Simulation summary

orthorhombic TiTaPt₂Al₄ (Pmm2), neutral Al vacancy defect (site 3 of 4), cell size N_atoms = 32 by DFT (PBEsol) => DOS near EF (about ±0.4 eV) 0.739 states/eV per atom
tetragonal Zr₂GaSb₃ (P4̄m2), substitutional Ta impurity at the Zr site, substituted fraction x = 1/8 by PET-MAD-S 1.6 (machine-learned potential) => substitution energy 1.51 eV
monoclinic VSn₃SSe₇ (Cm), freestanding sheet, 2-layer-thick film by r2SCAN+D3(BJ) (remark: doubtful) => workfunction 5.82 eV
cubic Cu₃AsS₄ (P4̄3m) by r2SCAN meta-GGA => length of lattice vector a 5.262 Å